We ran PBE on MoCrO₆ (space group #38) ((001) in-plane biaxial strain of +3.6%, no out-of-plane cell relaxation) and found that its theoretical min. direct gap is 1.979 eV.
When LaLuAl₂O₆ (space group #164) is calculated with rev-vdW-DF2, the theoretical band gap Eg is 3.31 eV.
When copper antimony disulfide (space group #62) (sheared by +3.6% between the [100] and [001] axes) is calculated with HSE06, the theoretical min. direct gap is 1.776 eV. As measured, unstrained CuSbS2 (Pnma) has a smallest direct gap of 1.6 eV (300 K, optical absorption).
When güggenite (MgCu₂O₃) (under biaxial strain of +3% in the (001) plane) is calculated with PBEsol, the density of states N(E) averaged over approximately EF ± 0.4 eV is 0.370 states/eV per atom, the strain energy is 13.46 meV per atom and the average of the two in-plane principal stresses (tension taken as positive) is 7.365 GPa.
We ran PBE+D3(BJ) on WMo₂VS₈ (space group #156) (under biaxial strain of +3% in the (0001) plane) and found that its lattice constant a is 3.242 Å, its c-axis lattice parameter is 23.68 Å, its calculated density is 5.263 g/cm³, its average nearest-neighbor distance is 2.409 Å, its d_min(W–first shell) is 2.425 Å and its maximum first-shell W–neighbour separation r_max is 2.426 Å.
We ran PBE on FePb₂TaO₆ (space group #225) (remark: not the ground state) and found that its cell volume per atom is 13.2 Å³/atom.
We ran LDA on Ge₂Si (space group #164) and found that its cell volume per atom is 21.6 Å³/atom.
When KLiS₂ (space group #194) is calculated with GW (G0W0@PBE), the theoretical min. direct gap is 2.695 eV.
We ran LDA on HfZrW4 (space group F-43m) (+1.5% biaxial strain in the (001) plane) and found that its density of states N(E) averaged over approximately EF ± 0.2 eV is 0.450 states/eV per atom.
When SrPbHf₂O₆ (space group #123) (constrained to the SrPbTi₂O₆ lattice) is calculated with r²SCAN (remark: doubtful), the mh* (harmonic average over directions) is 0.702 mₑ.
We ran PBEsol on MgGeSi₂N₄ (space group #82) (at 8 gigapascals) (remark: doubtful: the gap is so narrow that the bands may be crossed or inverted) and found that its theoretical band gap Eg is 0.03 eV.
We ran PBEsol on MoW₃ (space group #225) (constrained to the Nb₃Mo lattice) and found that its density of states N(E) averaged over approximately EF ± 0.2 eV is 0.546 states/eV per atom.
We ran r²SCAN on Cd₅BeS₃Se₃ (space group #156) and found that its lowest q = 0 optical phonon frequency ν_opt (minus sign if imaginary) is 22.93 cm^-1.
We ran SevenNet-0 (machine-learned potential) on Cd2SnGeO6 (space group R3) and found that its Hill-averaged shear modulus GH is 40.41 GPa, its Hill-averaged Young's modulus is 110.3 GPa, its second-order elastic constant C11 is 245.7 GPa, its second-order elastic constant C12 is 130.5 GPa, its second-order elastic constant C13 is 84.39 GPa and its second-order elastic constant C33 is 170.4 GPa.
We ran PBE+D3(BJ) on BiSbS₃ (space group #12) and found that its electron effective mass m* is 0.21 mₑ.
When a sheet of Ti₂Sn₂TeS₃Se₄ is calculated with PBEsol (remark: doubtful), the vacuum work function is 5.80 eV.